Crystal & Space group & Case & Functional & Remark & Result \\
\hline
zinc-blende GaP & - & substitutional niobium on the gallium site, charge +1, spin 1/2, about D2d symmetry, nucleus: Nb with 4 P at 2.42 Å, part of the defect and with the most spin & r2SCAN on HSE06 geometries & - & net spin on the atom (in its Voronoi cell) 0.792 electrons \\
hydroxyl-covered (0001) face of hexagonal La$_2$O$_3$ with an areal density of 10.0 OH nm⁻² & - & reaction O-H* + TiCl4 → O-TiCl3* + HCl (first ligand exchange), 1.20 nm² supercell & ωB97M-V//r2SCAN+rVV10 & r2SCAN+rVV10 missed its lab check on barriers; the products lie above the transition state; the saddle covers only part of the step & transition-state energy (relative to the separated reactants) -2.77 eV \\
Si–Ge bond oxidation in Si(GeH$_3$)$_2$(OH)-GeH$_3$ (SiGe cluster model) by aqueous H$_2$SO$_5$ & - & microsolvated by 3 additional waters, 1 M etchant with its components preassociated, oxidation via a stepwise route & ωB97M-V/C-PCM//B3LYP-D4 & this method missed its lab check & Gibbs energy of the reactant complex relative to the separated reactants (25 °C) 18.7 kJ/mol; Gibbs energy of the intermediate relative to the separated reactants (adduct, 25 °C) 84.9 kJ/mol; Gibbs energy of the second transition state relative to the separated reactants (Ge-O forms, Si-Ge breaks, O-O breaks and 2 H transfers, 25 °C) 83.9 kJ/mol; Gibbs energy of the product complex relative to the separated reactants (25 °C) -429.7 kJ/mol \\
hydrogen-terminated diamond(111), with every top C atom carrying one hydrogen atom & - & reaction C-H* + ZnEt2 → C-ZnEt* + C2H6 (ligand exchange on a hydrogen-ended surface), 0.88 nm² supercell & r2SCAN+rVV10 & not checked against measurements & adsorption energy before reaction (negative if bound) -0.48 eV; reaction energy (from the separated reactants to the separated products) -0.24 eV; reaction energy (from the separated reactants to the adsorbed products, before desorption) -0.49 eV; desorption energy of the gaseous product 0.25 eV \\
S-substituted two-Si-backed N dangling bond in the interface region of Si$_3$N$_4$ on Si(001) & - & a-Si$_3$N$_4$ side of interface 2, d = 4.1 Å & HSE06 & one site in one model; shallow levels aren't counted & stable charge across the gap of Si 0.00 e \\
polar orthorhombic (Pca21) HfO$_2$ with La on 6.25% of the cation sites and Ta on 6.25% of the cation sites & - & +2% biaxially strained (001) film, disorder represented by a single Hf$_{28}$La$_2$Ta$_2$O$_{64}$ SQS, concerted polarization flip, polar and spacer layers exchanging roles & LDA & not checked against measurements & switching barrier 23.4 meV per formula unit; energy of the reversed state relative to the start, with the dopants left in place -3.7 meV per formula unit; spontaneous polarization (half the charge switched along c) 48.3 μC/cm² \\
rhombohedral LaAlO$_3$ & R-3c & substitutional tantalum on the lanthanum site & r²SCAN & the spin is unsure & unpaired electrons (charge +2) 0.0; unpaired electrons (charge +1) 1; unpaired electrons (charge 0) 2; unpaired electrons (charge -1) 1; local moment on the Ta atom (charge +1, in its PAW sphere) 0.67 μB; local moment on the Ta atom (charge 0, in its PAW sphere) 1.32 μB \\
Ga on Hf's site near the interface of amorphous HfO2 on amorphous InGaZnO4 & - & 1.7 Å into the amorphous HfO2 from interface 2, at a site bonded to 6 O & r²SCAN & one site in one model; a metastable level in HSE06; the same calculation in HSE06 missed its lab check & transition level above valence band of amorphous InGaZnO4 (0/-1) 0.82 eV \\
wurtzite AlN & P63mc & Hf on Al's site next to Mg on Al's site, in its lowest form at each charge & HSEsol & not checked against measurements & relaxation volume (charge +1, Fermi level at the valence band top) 12.6 Å³; relaxation volume (charge +1, Fermi level at the conduction band bottom) 19.4 Å³; slope of the formation energy with tensile biaxial strain in the (001) plane (charge +1, Fermi level at the valence band top) -269 meV/%; slope of the formation energy with tensile strain under uniaxial stress along [100] (charge +1, Fermi level at the valence band top, minimum over orientations) -96 meV/%; slope of the formation energy with tensile strain under uniaxial stress along [100] (charge +1, Fermi level at the valence band top, maximum over orientations) -94 meV/% \\
MoO$_2$Br$_2$(ads) → MoOBr$_2$(ads) + O(ads) on Mo$_3$Si(110) (Si termination, Br precoverage 7.4 nm⁻²) & - & supercell area of 1.35 nm² & harmonic transition-state theory on RPBE//rev-vdW-DF2 & the layer rearranges into a higher form than its reference, and a lower one may exist; no saddle, and the path may rise further; may be too fast, as any rise to the separated fragments isn't counted; the reactant is unbound in this method, so this means little & log10 of the forward rate constant in s⁻¹ (200 °C) -19.7; log10 of the forward rate constant in s⁻¹ (300 °C) -14.5; log10 of the forward rate constant in s⁻¹ (400 °C) -10.8 \\
Ru in place of Si at the coincidence heterointerface of tetragonal MoSi$_2$(110) and Si-terminated zinc-blende (3C) SiC(111) & - & 1 solute per 0.71 nm², 4:9 surface unit cell match, twist angle 0.1°, SiC strain -2% and -2.3% & RPBE & the same calculation in r2SCAN missed its lab check; an idealized interface, with no sites tried inside the SiC & Rice-Wang change in the work of separation per solute atom (negative if embrittling) (solute on the MoSi2 fracture surface) -0.18 eV \\
theta-Al2O3 & C2/m & Mg on Al's site next to N on O's site, in its lowest form at each charge & r²SCAN & not checked against measurements & lowest principal value of the elastic dipole (positive if it expands the crystal) (charge 0) -4.8 eV; middle principal value of the elastic dipole (positive if it expands the crystal) (charge 0) 13.9 eV; highest principal value of the elastic dipole (positive if it expands the crystal) (charge 0) 17.5 eV \\
dissociation of adsorbed CH$_2$OH into adsorbed CHOH and H on Ir(100) & - & - & r2SCAN+rVV10//rev-vdW-DF2 & the same calculation in rev-vdW-DF2 missed its lab check; the saddle is mainly another motion than the bond's breaking & activation barrier from the adsorbed reactant 0.40 eV \\
monoclinic HfO$_2$ & - & substitutional aluminum on the hafnium site neighboring lithium at an interstitial site, charge +1, spin 1/2, about C1 symmetry, nucleus: Al with 5 O at 1.82 to 1.95 Å and 1 Li at 2.41 Å, part of the defect, 1.9 Å from the atom with the most spin & HSE06 & the isotropic part lacks core polarization & principal ²⁷Al hyperfine value (smallest in size) -10.5 MHz; principal ²⁷Al hyperfine value (middle in size) -12.4 MHz; principal ²⁷Al hyperfine value (largest in size) -13.1 MHz \\
a Si dangling bond (backed by three Si) with added O near the interface of HfO2 on Si(001) & - & 0.7 Å into the Si from interface 2, the lower (001) face of Si against HfO2 & HSE06 & one site in one model; the passivant also bonds to other atoms & net spin moment (charge state -1) 0.00 μB; length of the O atom's shortest bond, to Si (charge state -1) 1.629 Å; intrinsic atomic orbital (IAO) charge of the O atom (charge state -1) -0.84 e \\
Ru2Al3 & I4/mmm & free-standing 0.22 nm thick (110) film, 1 atomic layer, 300 K, current along [1-1-1] & r²SCAN & not checked against measurements; magnetic here, unlike the bulk, perhaps spuriously & ballistic conductance per width (Fermi level shifted by -0.2 eV) 2.64 G₀/nm; ballistic conductance per width (Fermi level shifted by -0.1 eV) 2.67 G₀/nm; ballistic conductance per width (Fermi level shifted by +0.1 eV) 2.42 G₀/nm; ballistic conductance per width (Fermi level shifted by +0.2 eV) 2.34 G₀/nm \\
transition state of the gas-phase abstraction Ru(cymene)(chd) + OH → Ru(cyclo[C(CH(CH2)(CH3))CHCHC(CH3)CHCH])(chd) + H2O & - & doublet path; chd: 1,3-cyclohexadiene, cymene: p-cymene & ωB97X-D3(BJ) & - & C-H distance (breaking bond) 1.21 Å; C-H Mayer bond order (breaking bond) 0.70; O-H distance (forming bond) 1.34 Å; O-H Mayer bond order (forming bond) 0.36 \\
monoclinic (P21/c) Hf0.75Zr0.25O2 with Mg on 3.12% of the cation sites and compensating vacancies on 1.56% of the O sites & - & stress-free, one quasi-random Hf23Zr8MgO63 cell & r2SCAN+rVV10 & not checked against measurements & Hill bulk modulus 196 GPa; Hill shear modulus 98 GPa \\
α-quartz SiO$_2$ & P3$_2$21 & substitutional carbon on the silicon site neighboring potassium at an interstitial site, minimum-energy configuration at every charge state & HSE06 & the supercell may bias an open shell's anisotropy; not checked against measurements & change in formation energy at a hydrostatic volume change of -1.5% (charge 0) 89 meV; change in formation energy at a hydrostatic volume change of +1.5% (charge 0) -74 meV; change in formation energy at -2% biaxial strain in the (001) plane (charge 0) 331 meV; change in formation energy at +2% biaxial strain in the (001) plane (charge 0) -226 meV; change in formation energy at -1% strain under uniaxial stress along [100] in the most favourable orientation (charge 0) 64 meV; change in formation energy at +1% strain under uniaxial stress along [100] in the most favourable orientation (charge 0) -80 meV \\
RuOF$_4$* → RuOF$_3$* + F* on Ru(0001) already carrying 15.7 × 10¹⁴ Zn adatoms/cm² & - & supercell area of 1.02 nm² & harmonic transition-state theory on RPBE//rev-vdW-DF2 & the barrier may be far too high, as the path may not begin at the reactant's lowest pose; may be too fast, as any rise to the separated fragments isn't counted & log10 of the reaction probability per collision from the gas (300 °C) 0.0 \\
Ta & P42/mnm & He migration by the interstitial mechanism, at the highest saddle for diffusion along [001], He next to 5 Ta & r²SCAN & rough, from a coarse k-mesh & relaxation volume 5.5 Å³ \\
F on O's site in amorphous Ga-Zn oxide (Ga:Zn = 1:5) & - & mean over sites, Fermi level at the conduction band minimum, against ½F2 and ½O2 & DD-PBE0 & a learned potential made the glass; not checked against measurements & formation energy (charge +1) -0.17 eV \\
GaSb (space group F-43m) doped with Te to 1.1×10²¹ cm⁻³ (6.25% substitution of Sb) & - & ordered doping with neutral centers, lattice parameters constrained to undoped r2SCAN+rVV10 values, excluding spin-orbit coupling & HSE06 on r2SCAN geometries & this method missed its lab check; the sampled k-points may miss some valleys & Fermi level above the valence band edge 1.461 eV; rise of the absorption edge 0.671 eV; optical effective mass of the electrons 0.206 m_e; unscreened plasma energy 2.71 eV \\
the reaction H2O* + Cl* → HCl* + OH* on Si-terminated HfSi(210) (axes b < c < a) & - & - & harmonic transition-state theory on RPBE//rev-vdW-DF2 & freeing the products takes more than this barrier; no saddle was found on the path; a reactant or product has no intact minimum & log10 of the forward rate constant in s⁻¹ (200 °C, per site at unit coverages) 3.5; log10 of the forward rate constant in s⁻¹ (300 °C, per site at unit coverages) 5.4; log10 of the forward rate constant in s⁻¹ (400 °C, per site at unit coverages) 6.7 \\